First-principles data

Compound  Space group  Theory  Permittivity at 633 nm (ε1)  Permittivity at 633 nm (ε2)
Al<sub>12</sub>Rh<sub>4</sub>Eu<sub>3</sub>  P6<sub>3</sub>/mmc  r²SCAN  6.6  16
Ca5Mg4Zn  P4/mmm  r²SCAN  -6.6  10
Sn<sub>3</sub>Ca<sub>3</sub>Sr<sub>4</sub>N<sub>2</sub>  Cmmm  r²SCAN  7.9  11
Al<sub>2</sub>MnMo  P4mm  r²SCAN  22  30
Hf4MnIr2  R-3m  r²SCAN  11  17
Cu<sub>3</sub>Ni<sub>2</sub>Sc<sub>4</sub>  P-3m1  r²SCAN  -4.7  12
Mo<sub>9</sub>Se<sub>11</sub>  P6<sub>3</sub>/m  r²SCAN  9.5  9.3
SnAg<sub>4</sub>Pd  C2/m  r²SCAN  -11  9.9
SbP<sub>2</sub>  C2/m  r2SCAN+rVV10  12  12
Ru2MnGa  P4/mmm  r²SCAN  -1.3  27
ordered Mg<sub>0.75</sub>Zn<sub>0.25</sub>In<sub>3</sub>  P4/mmm  r²SCAN  -44  14
Ga<sub>3</sub>AuCu<sub>4</sub>Y<sub>2</sub>  P-4m2  r²SCAN  -12  6.9
LiBaTe2  P4/nmm  r2SCAN+rVV10  1.7  0.93
AgSr<sub>2</sub>  C2/m  r²SCAN  -7.3  6.3
La2Ni2Pt5In  P4/mbm  r²SCAN  0.64  24
Pd<sub>8</sub>LaP<sub>2</sub>  C2/m  r²SCAN  -5.4  20